Computed values

Within optB88-vdW//rev-vdW-DF2, the reaction MoCp(CO)2(NO)(g) → Mo(s) + 1/2 C2H4(g) + C2H2(g) + HCN(g) + 3 CO(g) (remark: this method missed its lab check, putting depositions too far uphill) is found to have an electronic reaction energy of 5.16 eV, a reaction free energy with each gas at 1 bar (200 °C) of 1.45 eV, a reaction free energy with each gas at 1 bar (300 °C) of 0.75 eV and a reaction free energy with each gas at 1 bar (400 °C) of 0.06 eV.